First-principles data

When BaHgO2 (space group R-3m) is calculated with r²SCAN + SOC, the spin splitting ΔEVB is 0.00 meV, the spin-splitting parameter α of the valence band is 0.00 eV Å, the SOC-induced conduction-band spin splitting is 0.00 meV and the SOC-induced spin-splitting parameter α (conduction band) is 0.00 eV Å.
When VMnRuAl (space group F-43m) is calculated with DFT-r2SCAN, the imaginary dielectric function ε2 (interband only) at 0.5 eV is 25, the imaginary dielectric function ε2 (interband only) at 0.75 eV is 27, the imaginary dielectric function ε2 (interband only) at 1 eV is 34, the imaginary dielectric function ε2 (interband only) at 1.25 eV is 30, the imaginary dielectric function ε2 (interband only) at 1.5 eV is 34 and the imaginary dielectric function ε2 (interband only) at 2 eV is 35.
When MgHfSn2 (space group R-3m) is calculated with DFT-r2SCAN, the distance between the nearest magnesium and tin atoms is 3.04 Å and the distance between the nearest hafnium and tin atoms is 3.05 Å.
We ran DFT-r2SCAN on LaHfNi2Si2 (space group P-3m1) and found that its ρλ along the worst axis is 18.0 ×10⁻¹⁶ Ω m².
When CsLaGeSe4 (space group P2_1) is calculated with r²SCAN+rVV10, the valence-band separation Ev1 − Ev2 is 0.16 eV.
We ran DFT-r2SCAN on Mg3PtAg2 (space group P4/mmm) and found that its ratio of absorption cross-section to particle volume for a small sphere suspended in water at wavelengths of 400 to 700 nm is 18 μm²/μm³ and its ratio of absorption cross-section to particle volume for a small sphere suspended in water at wavelengths of 700 to 1350 nm is 2.1 μm²/μm³.
We ran r²SCAN+U on Fe2ScOsO8 (space group Cmmm) and found that its mean Bader atomic volume of iron is 7.7 Å3, its mean Bader atomic volume of scandium is 8.3 Å3, its mean Bader atomic volume of osmium is 9.4 Å3 and its mean Bader atomic volume of oxygen is 12.3 Å3.
We ran DFT-HSE06 on Mg30ZnCrO32 (space group P4/mmm) and found that its maximum absolute local magnetic moment on Cr (atomic-sphere integration) is 3.15 μB.
When CaAg2MnBr6 (space group R-3) is calculated with r²SCAN+U+rVV10, the distance between the nearest manganese and bromine atoms is 2.70 Å, the distance between the nearest silver and bromine atoms is 2.78 Å and the distance between the nearest calcium and bromine atoms is 2.88 Å.
We ran DFT-r2SCAN on Rb(HF)(H2PO4) (space group Pna2_1) and found that its formation energy relative to the convex hull is 0.0 meV atom⁻¹, its cohesion energy is 4.26 eV atom⁻¹ and its density ρ is 2.69 g cm⁻³.
When La2Co4InGe3 (space group P-4m2) is calculated with DFT-r2SCAN, the volume magnetization μ0M is 0.001 T and the spin polarization ratio at the Fermi level is -5 %.
When the 193Ir Mössbauer spectrum of CrNiIr2 (space group Pmmm) is calculated with DFT-r2SCAN, the δ(Ir) relative to metallic Ir is 0.93 mm/s.
We ran r²SCAN+U on Sr2GdWO6 (space group C2/m) and found that its me* at 5° from the (100) plane normal is 0.62 m_e and its effective electron mass m*e (⊥ to that direction) is 1.2 m_e.
When Y8RuCu2 (space group C2/m) is calculated with DFT-r2SCAN, the net spin moment is 0.0 μB/atom.
We ran r²SCAN+rVV10 on the 151Eu Mössbauer spectrum of CsEuBr3 (space group Pnma) and found that its Eu isomer shift δ (vs. EuF3) is -13.6 mm/s, its Eu Mössbauer quadrupole coupling constant e²qQ is -1.48 mm/s, its Vzz at the Eu nucleus is -1.18 ×10²¹ V/m² and its EFG asymmetry parameter η at the Eu site is 0.83.
We ran DFT-r2SCAN on Ni12Ga3Al (space group P4/mmm) and found that its Al magnetic moment is -0.03 μB.
We ran r²SCAN+rVV10 on RbTlTcCl6 (space group P-31c) and found that its formation energy relative to the convex hull is 105 meV atom⁻¹, its cohesion energy is 3.36 eV atom⁻¹, its density ρ is 3.69 g cm⁻³ and its formation energy with SOC is -1.368 eV atom⁻¹.
When SrPdPt2Ga4 (space group R-3m) is calculated with DFT-r2SCAN, the ρλ along the worst axis is 56.5 ×10⁻¹⁶ Ω m².
We ran DFT-r2SCAN on Mn4Co8Ga3Si (space group R-3m) and found that its density of states at the Fermi level is 0.50 per eV per atom.
We ran DFT-HSE06 on CuVO3 (space group Im-3) and found that its calculated band gap Eg is 0.8 eV.
We ran DFT-r2SCAN on Ba2Rh2Cu (space group Immm) and found that its mean Bader atomic volume of barium is 26.0 Å3, its mean Bader atomic volume of rhodium is 24.4 Å3 and its mean Bader atomic volume of copper is 18.5 Å3.
We ran r²SCAN+rVV10 on La5InTe4 (space group I4/m) and found that its stiffness matrix element C16 is 23.3 GPa.
We ran r²SCAN+rVV10 on AgMg2InSe4 (space group Cm) and found that its b-axis hole effective mass is 0.30 m_e and its m* of holes at 2° from the c-axis is 2.8 m_e.
When Sc3HfAu4 (space group R-3m) is calculated with DFT-r2SCAN, the unscreened free-carrier plasma energy ħω_p is 4.75 eV, the smallest principal Drude plasma energy ħω_p is 4.62 eV, the lowest plasmon energy is 12.15 eV, the plasmonic quality factor −ε1/ε2 at 633 nm is 0.35, the percentage of solar radiation absorbed by an opaque slab is 43 % and the luminous transmittance T_lum for a 10 nm thin film is 55 %.
We ran r²SCAN+rVV10 on Cs3RbMg2Br8 (space group P-3m1) and found that its electron DOS effective mass is 0.38 m_e, its electron effective density of states (Nc) at room temperature is 6e+18 cm⁻³, its gap to the next-higher conduction band is 1.42 eV, its hole effective mass mp* is 35 m_e, its m*_DOS,h is 17 m_e and its effective density of states in the valence band at room temperature is 1.8e+21 cm⁻³.
We ran DFT-r2SCAN on Mn2Fe (space group I4/mmm) and found that its G is 40.9 GPa, its Young's modulus E is 108 GPa, its Poisson ratio (ν) is 0.32, its density ρ is 7.06 g cm⁻³, its bulk modulus is 98.2 GPa and its elastic anisotropy index Aᵁ is 26.
We ran DFT-r2SCAN on Na3GaH6 (space group Cmc21) and found that its volume per atom is 15 Å^3/atom.
When YPtGa (space group Pnma) is calculated with DFT-r2SCAN, the G is 33.8 GPa, the Young's modulus E is 92.8 GPa, the Poisson ratio (ν) is 0.37, the density ρ is 10.1 g cm⁻³, the bulk modulus is 120 GPa and the elastic anisotropy index Aᵁ is 1.2.
When Sc5AsSe5 (space group C2/m) is calculated with DFT-r2SCAN, the distance between the nearest scandium and selenium atoms is 2.65 Å and the distance between the nearest scandium and arsenic atoms is 2.67 Å.
When La6AgSe5 (space group C2/m) is calculated with r²SCAN+rVV10, the imaginary dielectric function ε2 (interband only) at 3 eV is 5.5 and the imaginary dielectric function ε2 (interband only) at 5 eV is 5.6.
We ran DFT-r2SCAN on Ta4GeC2 (space group Cmcm) and found that its G is 105 GPa, its Young's modulus E is 278 GPa, its Poisson ratio (ν) is 0.32, its density ρ is 14.2 g cm⁻³, its bulk modulus is 255 GPa and its elastic anisotropy index Aᵁ is 1.1.
We ran DFT-r2SCAN on ScCuAl5 (space group P4/mmm) and found that its unscreened free-carrier plasma energy ħω_p is 5.30 eV, its smallest principal Drude plasma energy ħω_p is 4.09 eV, its lowest plasmon energy is 15.70 eV, its percentage of solar radiation absorbed by an opaque slab is 39 %, its luminous transmittance T_lum for a 10 nm thin film is 15 % and its spectral extent of optical hyperbolicity is 0.00 eV.